First-principles data

Formula, Symmetry, System, Theory, Remark, Result
Zr₆GaZn, "P6̄m2, no. 187", -, PET-OMat-S (machine-learned potential), -, frequency of the lowest Γ-point optical mode (negative values denote imaginary frequencies) 84.55 cm-1
AgInC₄N₄, "P4̄3m, no. 215", -, r2SCAN, without LO-TO splitting, highest optical phonon frequency at Γ 2276 cm-1
2H-AuAlO₂, "P6₃/mmc, no. 194", -, PET-OMAD-S (machine-learned potential), -, atomic volume 11.1 Å3/atom
Ni₂Ga₂Si, "P3̄m1, no. 164", -, PET-OMat-S (machine-learned potential), -, frequency of the lowest Γ-point optical mode (negative values denote imaginary frequencies) 134.8 cm-1
CaPdF6, Fm-3m, -, PBEsol, doubtful, reciprocal of the direction-averaged inverse hole effective mass 4.398 mₑ
RhCu₃, "P6̄m2, no. 187", -, PBEsol, -, density of states within about 0.2 eV of the Fermi energy 0.706 states/eV per atom; ⟨v_F⟩ 4.414 10⁵ m/s; Hill-averaged shear modulus G_H 71.39 GPa; Hill-averaged Young's modulus 190.8 GPa; elastic constant C11 314.5 GPa; elastic constant C12 162.1 GPa
ordered Mg₀.₅Hg₀.₅Te, "P4̄m2, no. 115", +0.5% (001) biaxial strain, PBEsol, -, frequency of the lowest Γ-point optical mode (negative values denote imaginary frequencies) 29.74 cm-1
Cs₃NaS, "Pm3̄m, no. 221", -, PET-MAD-S 1.6 (machine-learned potential), -, frequency of the lowest Γ-point optical mode (negative values denote imaginary frequencies) 16.30 cm-1